According to r2SCAN+rVV10, monoclinic PtSiSb₂ in C2/c, monoclinic has a ΔEf of -0.37 eV/atom.
At the r2SCAN+rVV10 level, the (001) surface of NiPo in P4/nmm (no spin) shows a work function φ of 4.30 eV.
At the r2SCAN+rVV10 level, monoclinic Ti₃NbP₅ in P2₁/m, monoclinic shows a ΔEf of -1.08 eV/atom.
According to r2SCAN, cubic CoBe₄Ga in F-43m, cubic has a net magnetic moment μ of 0.00 μB/atom.
According to r2SCAN+D4, tetragonal HgSb₂ in I4₁22, tetragonal has a mean atomic volume of 31.8 Å3/atom.
At the r2SCAN level, hexagonal TiWFe₃Be in P6₃mc, hexagonal shows a mass density of 9.39 g/cc, an energy relative to the most stable decomposition products of 111 meV atom⁻¹, a cohesive energy of 5.15 eV/atom and a density of states at the Fermi level of 0.75 per eV per atom.
According to r2SCAN, trigonal TiFe₂Ni₄Zn₂Al₃ in P-3m1, trigonal has a mean atomic volume of 12.1 Å3/atom.
According to r2SCAN, Ag5Au3Si2 in Cmcm has a ΔEf of -0.03 eV/atom.
At the r2SCAN level, orthorhombic MnFe₄IrGa₂ in Pmm2, orthorhombic shows a mean atomic volume of 12.9 Å3/atom.
At the r2SCAN level, monoclinic Bi₂SnS₅ in P2₁/m, monoclinic shows a ΔEf of -0.42 eV/atom.
At the r2SCAN level, orthorhombic RbSrNbO₄ in P2₁2₁2₁, orthorhombic shows a net magnetic moment μ of 0.00 μB/atom.
At the r2SCAN level, orthorhombic La₂Fe₃Ga₉ in Cmcm, orthorhombic shows a net magnetic moment μ of 0.00 μB/atom.
According to r2SCAN+U, orthorhombic Al₂VO₄ in Pmmn, orthorhombic has a bulk modulus B0 of 215 GPa.
At the HSE06 level, monoclinic Cu₂HgSiTe₂S₂ in C2, monoclinic shows a computed band gap Eg of 1.01 eV.
According to r2SCAN, CaFe2O4-type BaGd₂O₄ has a bulk modulus B0 of 117 GPa.
According to r2SCAN+rVV10, orthorhombic LiBiCdGeTe₄ in Pmmm, orthorhombic has a net magnetic moment μ of 0.00 μB/atom.
According to HSE06, trigonal CuCd₄O(OH)₃Cl₄ in P3m1, trigonal has a computed band gap Eg of 1.85 eV.
At the r2SCAN level, the (10-2) monoclinic Mo₂B₂O₉ surface in P2₁/c, monoclinic shows a valence band maximum below the vacuum level of 8.32 eV.
At the r2SCAN+rVV10 level, triclinic FeSi₃P₅ in P1, triclinic shows a mean atomic volume of 15.7 Å3/atom.
According to r2SCAN, trigonal In₂₁Ti₁₉N₄₀ in P3, trigonal (spin polarisation off) has a ΔEf of -0.88 eV/atom.
At the r2SCAN+rVV10 level, monoclinic InMoN₂ in C2/m, monoclinic shows a ΔEf of -0.38 eV/atom.
At the r2SCAN+U level, rhombohedral CoAlO₃ in R32, rhombohedral shows a bulk modulus B0 of 265 GPa.
At the r2SCAN+rVV10 level, hexagonal SnGeSiS₆ in P6₃22, hexagonal shows a ΔEf of -0.44 eV/atom.
According to r2SCAN, orthorhombic Co₃Au in Pccm, orthorhombic has a ΔEf of 0.02 eV/atom.
At the r2SCAN level, triclinic Y₂Zr₅O₁₃ in P1, triclinic shows a mean atomic volume of 12.0 Å3/atom.
At the r2SCAN level, monoclinic Ti₂TaC in C2/m, monoclinic shows a mean atomic volume of 14.5 Å3/atom.
At the r2SCAN+rVV10 level, tetragonal LaAl₃Te₆ in P4/ncc, tetragonal shows a ΔEf of -0.85 eV/atom.
According to r2SCAN+U, triclinic Ag₃NiNbO₅ in P-1, triclinic has a mean atomic volume of 13.6 Å3/atom.
According to r2SCAN+rVV10, orthorhombic GeIrF₈ in Pca2₁, orthorhombic has a mass density of 5.77 g/cc, an energy relative to the most stable decomposition products of 0 meV atom⁻¹ and a cohesive energy of 3.96 eV/atom.
According to r2SCAN, Mn3TaN4 in P-43m has a ΔEf of -0.79 eV/atom.
At the r2SCAN+rVV10 level, orthorhombic MgBeSe₂ in Pmn2₁, orthorhombic shows a ΔEf of -1.18 eV/atom.
At the r2SCAN level, orthorhombic CaRu₂O₅ in Pnma, orthorhombic (spin polarisation off) shows a ΔEf of -1.67 eV/atom.